Computed values

GdPd3As2 (C2/m) | r2SCAN | mass density: 9.69 g/cc | ΔE vs. competing phases: -9 meV atom⁻¹ | atomization energy per atom: 4.52 eV/atom | DOS(E_F): 0.43 per eV per atom
C6H6O8N4F4 (P21/c, No. 14) | r2SCAN+rVV10 | mass density: 2.05 g/cc | ΔE vs. competing phases: 453 meV atom⁻¹ | atomization energy per atom: 4.48 eV/atom
jagüéite (Cu2Pd3Se4) | r2SCAN+rVV10 | mass density: 8.11 g/cc | ΔE vs. competing phases: 13 meV atom⁻¹ | atomization energy per atom: 3.89 eV/atom | DOS(E_F): 0.16 per eV per atom [measured: density = 8.02 g/cm³ (jagueite, natural, slightly Ag-bearing, X-ray density)]
KZr5Te10 (P-1, No. 2) | r2SCAN+rVV10 | mass density: 4.98 g/cc | ΔE vs. competing phases: 21 meV atom⁻¹ | atomization energy per atom: 4.57 eV/atom | DOS(E_F): 0.38 per eV per atom
UZrN2 (R-3m, No. 166) | r2SCAN+rVV10 | mass density: 11.20 g/cc | ΔE vs. competing phases: -26 meV atom⁻¹ | atomization energy per atom: 7.24 eV/atom | DOS(E_F): 0.38 per eV per atom
Ni16Sn15WO48 (R3, No. 146) | r2SCAN+U | mass density: 6.84 g/cc | ΔE vs. competing phases: 66 meV atom⁻¹
Ag2PbSeS2 (Cmc21) | r2SCAN+rVV10 | mass density: 6.01 g/cc | ΔE vs. competing phases: 162 meV atom⁻¹ | atomization energy per atom: 3.18 eV/atom | DOS(E_F): 0.02 per eV per atom
CaZn2Si2 (C2/m, No. 12) | r2SCAN+rVV10 | mass density: 4.26 g/cc | ΔE vs. competing phases: 7 meV atom⁻¹ | atomization energy per atom: 3.39 eV/atom | DOS(E_F): 0.12 per eV per atom
SrLaCuSe3 (Pnma) | r2SCAN | mass density: 5.47 g/cc | ΔE vs. competing phases: 7 meV atom⁻¹ | atomization energy per atom: 4.70 eV/atom
Ba5As3 (P63/mcm) | r2SCAN | mass density: 5.01 g/cc | ΔE vs. competing phases: -1 meV atom⁻¹ | atomization energy per atom: 3.61 eV/atom
PbPo (Fm-3m, No. 225) | r2SCAN+rVV10 | mass density: 9.51 g/cc | ΔE vs. competing phases: -144 meV atom⁻¹ | atomization energy per atom: 3.10 eV/atom [measured: density = 9.6 g/cm³ (halite)]
CsTmSiS4 (P212121, No. 19) | HSE06 | mass density: 4.03 g/cc | ΔE vs. competing phases: -23 meV atom⁻¹ [measured: CsTmSiS4 (orthorhombic): density = 4.12 g/cm³ (from X-ray cell)]